DFT results

monoclinic HfO2, tungsten interstitial (W_i), total magnetic moment 0 μB for q = +2 and 1 μB for q = +1; HISS (remark: the host also self-traps holes; such values missed their lab check); vertical emission energy if radiative (hole capture at charge +1): 3.24 eV; vertical photoionization energy (hole release from charge +2): 6.07 eV
baddeleyite (ZrO2), substitutional iridium impurity at the zirconium site (IrZr), total magnetic moment 3 μB for q = +2 and 2 μB for q = +1; HISS (remark: the spin is unsure; such values missed their lab check); vertical emission energy if radiative (electron capture at charge +2): 3.85 eV; vertical photoionization energy (electron release from charge +1): 5.69 eV
ordered Hf0.5Zr0.5O2 (Pc, #7), substitutional rhodium impurity at the hafnium site (RhHf), μ_tot(q = -3) = 0 μB, μ_tot(q = -4) = 1 μB, q = -3 in a metastable atomic configuration; HISS (remark: it has rearranged away from the named sites; a lower electronic state was found; one charge is never the lowest (negative U); the host also self-traps holes; such values missed their lab check); vertical emission energy if radiative (hole capture at charge -4): 3.90 eV
hexagonal La2O3 (P-3m1, #164), substitutional antimony impurity at the lanthanum site (SbLa), total magnetic moment 1 μB for q = +1 and 0 μB for q = 0; hybrid DFT (HSE06) (remark: one charge is never the lowest (negative U); the host also self-traps holes; such energies were too low in their lab check); vertical emission energy if radiative (hole capture at charge 0): 0.69 eV; vertical photoionization energy (hole release from charge +1): 3.06 eV
rutile (TiO2), substitutional mercury impurity at the titanium site (HgTi), total magnetic moment 1 μB for q = +1 and 0 μB for q = 0; DD-r²SCAN (remark: one charge is never the lowest (negative U); depends on the cell's size; such values missed their lab check); vertical emission energy if radiative (electron capture at charge +1): 1.64 eV; vertical photoionization energy (electron release from charge 0): 3.39 eV
β-Ga2O3 (C2/m), Co on Ga's site, on the Ga site with 6 O neighbours at a mean 2.00 Å, net spin 1 μB at charge +1 and 0 μB at charge 0; HISS (remark: the spin is unsure; the host also self-traps holes; such values missed their lab check); vertical emission energy if radiative (hole capture at charge 0): 0.40 eV; vertical photoionization energy (hole release from charge +1): 1.91 eV
bixbyite In2O3 (Ia-3, #206), vacancy-tin pair (VO–SnIn), on In bonded to 6 O at 2.19 Å on average, magnetization 0 μB per cell at charge +3 and 1 μB per cell at charge +2; DD-r²SCAN (remark: one charge is never the lowest (negative U); the pair isn't bound at some charges; the host also self-traps holes; such values missed their lab check); vertical emission energy if radiative (hole capture at charge +2): 1.96 eV
α-Al2O3 (R-3c, #167), copper interstitial (Cu_i), total magnetic moment 1 μB for q = +2 and 0 μB for q = +1; DD-r²SCAN (remark: such values missed their lab check); vertical emission energy if radiative (electron capture at charge +2): 4.42 eV; vertical photoionization energy (electron release from charge +1): 7.55 eV; vertical emission energy if radiative (hole capture at charge +1): 2.60 eV; vertical photoionization energy (hole release from charge +2): 5.73 eV